r2SCAN+rVV10 predicts that Rb2SnO2 (No. 14) has a mass per unit volume of 4.42 g/cc, a decomposition energy ΔE_d (compound minus competing phases) of 36 meV/atom and a cohesive energy E_c of 3.70 eV atom⁻¹.

r2SCAN predicts that sodium-doped SnO with a dopant concentration of 10^17.9 cm⁻³, annealed at 275 °C after growth at 295 °C, an anion share of 1 and a hydrogen partial pressure of 10^−2.5 bar (remark: hydrogen from H2 or its compound with the anion, whichever gives it the lower chemical potential; an upper limit) has a log₁₀ of the concentration of compensating charges in cm⁻³ of 12.

DFT-r2SCAN predicts that Ni5Cu2 (No. 71) has a volume of 10.8 Å³/atom.

r2SCAN+rVV10 predicts that a (001) slab of GeS2 (No. 137) has an E_vac − E_VBM of 5.94 eV.